Calculated properties

With rev-vdW-DF2, we obtain for the elementary step NHN* + * → N2* + H* on Pt(111) (remark: not checked against measurements) a reaction energy relative to isolated adsorbed species, without coadsorbate interactions of -0.96 eV.
With PBEsol ΔSCF on r2SCAN+rVV10 geometries, we obtain for a Si atom (bonded to 3 H and Si) of intact adsorbed Si2H6 on clean, distorted cubic TaN(100) surface (areal coverage of 0.65 per square nanometer) (remark: its lab check passed, but had no case like this; the thin slab distorts; the surface is metastable, as it has a lower form; the slab is probably too thin, so it may be 0.4 eV off; at best metastable, as a reacted form is lower) a Si 2p3/2 core-level binding energy relative to EF (calibrated against one experimental peak) of 100.62 eV.
With PBEsol (partly with r2SCAN force constants) + T-matrix and Boltzmann transport, we obtain for Cu on Zn's site in wurtzite ZnO (P63mc) (charge +1, 2 unpaired electrons, no free-carrier scattering, 1e20 defects/cm³) (remark: the same calculation in r2SCAN missed its lab check on dopants that give free carriers; the defect's scattering is probably a little low; leaves out scattering by the defect's spin or reorientation; the change in the bonds probably reaches beyond the atoms calculated; from a small supercell, whose images affect the defect strongly; the longest shear waves are probably too slow; sensitive to a small gap between the defect's levels) an average inverse relaxation time for phonon-defect scattering at 0.5 THz of 0.053 ns⁻¹ and an average inverse relaxation time for phonon-defect scattering at 1 THz of 0.83 ns⁻¹.
With ωB97M-V/SMD//B3LYP-D4, we obtain for the second transition state in the aqueous cleavage of the Si-C bond of Si(OSiH3)2(OH)-CH3 (a cluster model of a low-k organosilicate) by water (helped by ethylenediamine) (3 further explicit waters, etchant at 1 mol/L, associative path; at this point: Si-C breaks and H transfer) a Si-C Wiberg bond order (bond to the leaving group) of 0.23, a q_IAO(central Si) of 1.85 e and an IAO charge on the leaving C of -1.01 e.
Calculations on the band of the skeletal bend at Ti bonded to six O (mixed with the symmetric Hf-O stretch of O bonded to Hf and two Ti; one mode per cell) at the reacting site after the step HfCl4 → HfCl3* + Cl* on clean (110) facet of rutile TiO2 (1.1 nm² supercell) with r2SCAN+rVV10 (remark: the product may have lower forms) yield a contribution of the assigned motion to the band of 40 %.
Calculations on an O atom (bonded to 2 In, 1 Ga and 1 Zn; 3.20 Å from the defect) at an O vacancy (charge +2; the missing O was bonded to 1 In and 3 Zn; nearest metals Zn at 2.2 Å, In at 2.3 Å, Zn at 2.3 Å, Zn at 2.9 Å and Zn at 3.7 Å) in a-InGaZnO (In:Ga:Zn = 5:1:6) with r2SCAN (remark: such values missed their lab check; a learned potential made the glass; includes a lasting rearrangement of the glass) yield a NQCC C_Q for ¹⁷O of -1.65 MHz and a quadrupolar asymmetry of 0.84.
With r2SCAN, we obtain for BP (boron monophosphide) (F-43m, no. 216) (under uniaxial tension along [111], all other stress components relaxed) an ε_trans along [1-10] at ε_axial = +1% of -0.1 %, an ε_trans along [1-10] at ε_axial = +2.5% of -0.2 %, an ε_trans along [1-10] at ε_axial = +5% of -0.3 %, an ε_trans along [1-10] at ε_axial = +7.5% of -0.4 %, an ε_trans along [1-10] at ε_axial = +10% of -0.5 % and an ε_trans along [1-10] at ε_axial = +12.5% of -0.5 %.
Calculations on an O atom (neighbours Ga at 1.85 Å (which has 3 O), Ga at 1.89 Å (4 O), In at 2.24 Å (4 O); 2.6 Å from the defect) at an O vacancy with one H 3.0 Å away (charge 0; as H on metal; the missing O was bonded to 2 In, 1 Ga and 1 Zn; the metals nearest to the vacant site are In at 2.0 Å, In at 2.1 Å, In at 2.5 Å, Zn at 2.6 Å and Ga at 3.2 Å) in a-InGaZnO (In:Ga:Zn = 3:1:1) with r2SCAN (remark: a learned potential made the glass; this form is never the stable one in HSE06) yield an integrated s spin density within the atom's PAW sphere of 0.006 electrons and a p-electron spin moment of the atom within its PAW sphere of 0.044 electrons.
With r2SCAN, we obtain for an O atom (bonded to 2 Ga and 1 Zn; 3.60 Å from the defect) at an O vacancy (charge 0; the missing O was bonded to 2 Ga and 1 Zn; nearest metals Ga at 1.6 Å, Ga at 1.8 Å, Zn at 2.5 Å, Zn at 3.0 Å and Zn at 3.4 Å) in amorphous GaZnO_x (Ga/Zn = 1/5) (remark: such values missed their lab check; a learned potential made the glass) a NQCC C_Q for ¹⁷O of 5.25 MHz and a quadrupolar asymmetry of 0.71.
With G0W0@ωB97X-D3(BJ)//ωB97X-D3(BJ), we obtain for gaseous SnH2(PH3) (name: dihydrido(phosphine)tin) (remark: not checked against measurements) an EB of occupied level 2 (numbered from the HOMO, degenerate levels grouped) of 10.2 eV, an EB of occupied level 3 (numbered from the HOMO, degenerate levels grouped) of 11.2 eV, an EB of occupied level 4 (numbered from the HOMO, degenerate levels grouped) of 15.0 eV, an EB of occupied level 5 (numbered from the HOMO, degenerate levels grouped) of 15.5 eV and an EB of occupied level 6 (numbered from the HOMO, degenerate levels grouped) of 22.2 eV.
Calculations on H2O2(ads) → 2 OH(ads) on Rh(111) with 6.0 preadsorbed Cl atoms per nm² (1.01 nm² surface supercell) with rev-vdW-DF2 (remark: the saddle has no imaginary mode on a rigid slab; the saddle is mainly another motion than the bond's breaking) yield a length of the breaking O-O bond at the TS of 1.48 angstrom, a net Bader charge on the adsorbate in the activated complex of 0.04 e and a ΔE_ZPE‡ for the forward reaction of 0.02 eV.
Calculations on Sc(Me-amd)Cp2 adsorbed on Sc/Si-terminated ScSi(010) (axes c < a < b) (Me-amd: N,N'-dimethylacetamidinate) with detailed balance with unit sticking on r2SCAN+rVV10//rev-vdW-DF2 (remark: the same calculation in rev-vdW-DF2 missed its lab check on binding energies; an adsorbate's ring lies on the surface, and has nearly left its metal; some starts fell apart, so it may be short-lived) yield a desorption rate constant at 200 °C, log10(k/s⁻¹) of -6.3, a desorption rate constant at 300 °C, log10(k/s⁻¹) of -1.4 and a desorption rate constant at 400 °C, log10(k/s⁻¹) of 2.0.
Calculations on C trapped at a vacancy of Ti in Ti5Si3 (pentatitanium trisilicide) (P6_3/mcm, no. 193) (the lowest of the inequivalent Ti sites, C next to 5 Ti, including the vacancy's formation, C taken from diamond, removed Ti referred to the pure element) with r2SCAN+rVV10 on rescaled r2SCAN geometries (remark: not checked against measurements; a site further from the vacancy may bind it more) yield an E_sol (no ZPE) of 2.44 eV.
Calculations on a metal–ferroelectric–metal stack (P4mm PbZr0.5Ti0.5O3 (001) film, TiN (001) electrodes, short-circuited) (16 cation planes thick, ending in (Zr,Ti)O2 below and PbO above, ordered alloy, rock-salt TiN strained to fit the film, abrupt single-domain model) with RPBE on r2SCAN+rVV10 geometries (remark: not checked against measurements; the electrode is strained by up to 5.5%; sensitive to spin; a band edge may be pinned at the Fermi level; carriers spilled into the film in r2SCAN+rVV10, so barriers and fields reflect a pinned band edge, not the interface; electrons in the film probably pin an interface's barrier; such voltages were far off in lab checks, mostly with the wrong sign) yield a built-in voltage Vbi (top minus bottom electron barrier, D = 0) of 0.15 V.
With r2SCAN, we obtain for cleavage on the (11-20) plane of Ti2AlC (P63/mmc) (MAX-phase structure, cut between atomic planes 1.53 Å apart, with Ti, Al and C outermost on both sides) (remark: not checked against measurements; r2SCAN probably overstates the clean faces' magnetism) a rigid W_sep (both faces together, unrelaxed) of 5.47 J/m^2, a theoretical cohesive strength for rigid-block separation of 35.7 GPa, a separation δ at maximum traction of 0.6 angstrom and a rigid W_sep per broken bond of 1.03 eV.
With HISS, we obtain for Sn on Hf's site next to Ta on Hf's site in monoclinic HfO2 (P21/c) (net spin 1 μB at charge -2 and 2 μB at charge -3) (remark: the pair isn't bound at some charges; such barriers missed their lab check, and real ones can be far lower) a ΔEb for electron capture, q = -2 (classical, from potential energy curves along the configuration coordinate) of 0.09 eV and an electron capture barrier from Marcus theory (initial charge state -2) of 0.09 eV.
With B3LYP-D4/C-PCM, we obtain for the third transition state in the aqueous cleavage of the Si-C bond of Si(OH)F2-CH2SiH3 (a cluster model of SiC or SiCO) by two HF (3 further explicit waters, etchant at 1 mol/L, its parts already together, associative path; at this point: Si-C breaks and 3 H transfers) an internuclear distance of the scissile Si–C bond to the leaving group of 2.077 angstrom and an abs(ν_imag) of 1233 1/cm.
Calculations on the reactant complex of the gas-phase abstraction Ti(CH3)Cl3 + NH2 → Ti(CH2)Cl3 + NH3 (doublet) with PBE0-D3(BJ)//ωB97X-D3(BJ) (remark: not checked against measurements) yield an enthalpy minus the summed enthalpies of the isolated reactants, all at 298 K of -66.8 kJ mol⁻¹.
Calculations on C on Si's site next to In on Si's site in diamond cubic Si (Fd-3m) (charge 0, spin 1/2, about Cs symmetry, nucleus: In with 1 C at 2.31 Å and 3 Si at 2.56 to 2.61 Å, part of the defect, 2.61 Å from the atom with the most spin) with HSE06 (remark: the cell is far too small for this state; the isotropic part lacks core polarization) yield a ¹¹⁵In HFC tensor principal value closest to zero of -11.1 MHz, an A(¹¹⁵In) principal value (second largest in magnitude) of -139 MHz and a principal ¹¹⁵In hyperfine coupling constant of largest magnitude of -142 MHz.
Calculations on (CH3)3CNH2* → (CH3)3CNH* + H* on Al-terminated Al3Ta(110) with 17.2 Al/nm² preadsorbed (1.4 nm² surface supercell) with optB88-vdW//rev-vdW-DF2 (remark: not checked against measurements) yield a reaction energy relative to isolated adsorbed species, without coadsorbate interactions of -0.43 eV.
Calculations on polar orthorhombic (Pca21) HfO2 with La on 6.25% of the cation sites and compensating vacancies on 1.56% of the O sites (clamped to the polar phase's (111) plane at +3% biaxial strain, in its own lowest orientation, one quasi-random Hf30La2O63 cell) with LDA (remark: not checked against measurements) yield a smallest pseudocubic lattice constant of 5.070 angstrom, an intermediate pseudocubic lattice parameter of 5.088 angstrom and a maximum pseudocubic lattice parameter of 5.272 angstrom.
Calculations on the third transition state in the aqueous cleavage of the Si-Ge bond of Si(OH)2-Ge on an edge of a ten-atom cage cut from silicon and capped with H, as on a (100) face, with Si elsewhere (a cluster model of SiGe) by F⁻ (3 further explicit waters, etchant at 1 mol/L, associative path; at this point: H transfer) with ωB97M-V/SMD//B3LYP-D4 yield a q_IAO(central Si) of 1.61 e and an IAO charge on the leaving Ge of -0.27 e.
With transition-state theory on ωB97M(2)//PBE0-D3(BJ), we obtain for the gas-phase reaction Mo(Me-amd)3 + NH3 → Mo(NH2)(Me-amd)2 + HMe-amd (Me-amd: N,N'-dimethylacetamidinato) (remark: not checked against measurements; the saddle lies below the separated products; a ground state's spin is unsure; the reactants first form a complex; the barrier from the reactants' complex may be much higher) a log10 k_eff (s⁻¹) per molecule at 100 Pa co-reactant pressure and 200 °C of -2.4, a log10 k_eff (s⁻¹) per molecule at 100 Pa co-reactant pressure and 300 °C of -0.3 and a log10 k_eff (s⁻¹) per molecule at 100 Pa co-reactant pressure and 400 °C of 1.2.
With HSE06, we obtain for a Ge dangling bond (backed by two Si and one Ge) with Sb in place of the Ge near the interface of SiO2 on relaxed Si0.5Ge0.5(001) (0.9 Å deep in Si0.5Ge0.5, measured from interface 1) (remark: one site in one model; not checked against measurements) a passivation reaction energy (negative if exothermic) exchanging atoms with rhombohedral Sb and Ge (Fermi level at mid-gap of Si0.5Ge0.5) of -0.77 eV.